Simulation summary

SiO₂ on Si₀.₇₅Ge₀.₂₅(001) pseudomorphic to Si, Si dangling bond (backed by two Si and one Ge, a centre of the Pb family) near the interface, 0.9 Å into the Si0.75Ge0.25 from interface 1, total charge 0, reaction: Si• + H2O → Si-OH + H by LC-ωPBE (remark: one path at one site in one model; the released atom ends up bonded, not free; not checked against measurements) -> energy of the initial state relative to the neutral dangling bond alone and H2O in the gas -0.12 eV, energy of the transition state relative to the neutral dangling bond alone and H2O in the gas 0.99 eV
near-interface Si dangling bond with two Si and one Ge back-bonds in the HfO₂/SiO₂/Si-strained Si₀.₇₅Ge₀.₂₅(001) stack, 0.4 Å into the Si0.75Ge0.25 from interface 1, the upper (001) face of Si0.75Ge0.25 against SiO2, total charge 0, reaction: Si• + H2O → Si-OH + H by r2SCAN (remark: one path at one site in one model; the released atom ends up bonded, not free; an end point may not be fully relaxed; the start differs between HSE06 and r2SCAN; not checked against measurements) -> energy of the initial state relative to the neutral dangling bond alone and H2O in the gas -0.20 eV
•Si≡O_3 centre near the Si(001)/SiO₂ interface (model 2), 2.6 Å into the amorphous SiO2 from interface 1, total charge 0, reaction: Si• + H2O → Si-OH + H by RPBE (remark: one path at one site in one model; not checked against measurements) -> energy of the initial state relative to the neutral dangling bond alone and H2O in the gas 0.32 eV, energy of the transition state relative to the neutral dangling bond alone and H2O in the gas 1.39 eV, energy of the final state relative to the neutral dangling bond alone and H2O in the gas 0.28 eV
three-coordinated Si defect (2 × Si, 1 × O neighbors) near the interface of Si(001) with a SiO₂/HfO₂ stack, SiO₂ next to the Si, 0.6 Å into the Si from interface 1, the upper (001) face of Si against SiO2, total charge 0, reaction: Si• + H2O → Si-OH + H by LC-ωPBE (remark: one path at one site in one model; the molecule starts bonded to another atom; the released atom ends up bonded, not free; an end point may not be fully relaxed; not checked against measurements) -> energy of the initial state relative to the neutral dangling bond alone and H2O in the gas -1.50 eV
dangling bond on a silicon atom with two nitrogen and one oxygen nearest neighbors, in the vicinity of the Si₄O₅N₂/Si(001) interface, 1.9 Å into the amorphous Si4O5N2 from interface 1, total charge 0, reaction: Si• + H2O → Si-OH + H by r2SCAN+rVV10 (remark: one path at one site in one model; an end point may not be fully relaxed; the path dips below its start; not checked against measurements) -> energy of the initial state relative to the neutral dangling bond alone and H2O in the gas -0.64 eV
a Ge dangling bond (backed by two Si and one Ge) near the interface of SiO2 on relaxed Si0.5Ge0.5(001), 0.9 Å into the Si0.5Ge0.5 from interface 1, total charge 0, reaction: Ge• + H2O → Ge-OH + H by r2SCAN (remark: one path at one site in one model; the released atom ends up bonded, not free; not checked against measurements) -> energy of the initial state relative to the neutral dangling bond alone and H2O in the gas -0.15 eV, energy of the transition state relative to the neutral dangling bond alone and H2O in the gas 0.78 eV
Si dangling bond back-bonded to two Si and one O near the HfO₂/Si(001) interface, 0.4 Å into the Si from interface 1, the upper (001) face of Si against HfO2, total charge 0, reaction: Si• + H2O → Si-OH + H by r2SCAN+rVV10 (remark: one path at one site in one model; the released atom ends up bonded, not free; not checked against measurements) -> energy of the initial state relative to the neutral dangling bond alone and H2O in the gas -0.60 eV, energy of the transition state relative to the neutral dangling bond alone and H2O in the gas 0.70 eV, energy of the final state relative to the neutral dangling bond alone and H2O in the gas -0.92 eV
near-interface C dangling bond with three Si neighbours in SiO₂ on the polar 4H-SiC surfaces, 0.8 Å into the 4H-SiC from interface 2, the C face, (000-1), of 4H-SiC against SiO2, total charge 0, reaction: C• + H2O → C-OH + H by RPBE (remark: one path at one site in one model; not checked against measurements) -> energy of the initial state relative to the neutral dangling bond alone and H2O in the gas 1.17 eV, energy of the transition state relative to the neutral dangling bond alone and H2O in the gas 3.38 eV, energy of the final state relative to the neutral dangling bond alone and H2O in the gas 2.65 eV
Ge dangling bond back-bonded to two Ge and one O near the GeO₂/Ge(001) interface, 0.9 Å into the Ge from interface 1, total charge 0, reaction: Ge• + H2O → Ge-OH + H by HSE06 (remark: one path at one site in one model; the released atom ends up bonded, not free; an end point may not be fully relaxed; the path dips below its start; not checked against measurements) -> energy of the initial state relative to the neutral dangling bond alone and H2O in the gas 0.25 eV
Ga dangling bond back-bonded to three N atoms near the interface of SiO₂ on the polar faces of GaN, 0.7 Å into the GaN from interface 1, the Ga face, (0001), of GaN against SiO2, total charge 0, reaction: Ga• + H2O → Ga-OH + H by LC-ωPBE (remark: one path at one site in one model; the released atom ends up bonded, not free; an end point may not be fully relaxed; may include a change elsewhere in the stack; not checked against measurements) -> energy of the initial state relative to the neutral dangling bond alone and H2O in the gas -1.36 eV, energy of the transition state relative to the neutral dangling bond alone and H2O in the gas 0.47 eV
Si dangling bond back-bonded to three N atoms near the interface of Si₃N₄ on the polar faces of Al₀.₂₅Ga₀.₇₅N, 1.0 Å into the amorphous Si3N4 from interface 2, the N face, (000-1), of Al0.25Ga0.75N against Si3N4, total charge 0, reaction: Si• + H2O → Si-OH + H by r2SCAN (remark: one path at one site in one model; the released atom ends up bonded, not free; not checked against measurements) -> energy of the initial state relative to the neutral dangling bond alone and H2O in the gas -0.23 eV, energy of the transition state relative to the neutral dangling bond alone and H2O in the gas 0.87 eV, energy of the final state relative to the neutral dangling bond alone and H2O in the gas 0.07 eV
dangling bond on a silicon atom with two nitrogen and one oxygen nearest neighbors, in the vicinity of the Si₂N₂O/Si(001) interface, 3.5 Å into the amorphous Si2N2O from interface 1, total charge 0, reaction: Si• + H2O → Si-OH + H by HISS (remark: one path at one site in one model; the released atom ends up bonded, not free; not checked against measurements) -> energy of the initial state relative to the neutral dangling bond alone and H2O in the gas -0.01 eV, energy of the transition state relative to the neutral dangling bond alone and H2O in the gas 1.27 eV, energy of the final state relative to the neutral dangling bond alone and H2O in the gas -0.07 eV